{"formula": "formation of Sn(CH2)(CH3)3 and CHF3 from Sn(CH3)4 and CF3 via gas-phase abstraction", "xc": "CCSD(T)//ωB97X-D3(BJ)", "enthalpy change of the reaction at 298 K [kJ mol⁻¹]": -19.3}